CH3Br(a) → CH3(a) + Br(a) step on the C49-TiSi2(021) slab terminated by Si (bulk cell with a < c < b) | rev-vdW-DF2 | C-Br bond length in the transition state (breaking bond): 2.62 angstrom | rigid-slab imaginary frequency at the first-order saddle point, given as a positive number: 265 cm^-1 | net Bader charge of the adsorbate at the transition state: -0.47 e | zero-point energy contribution to the forward activation barrier: -0.08 eV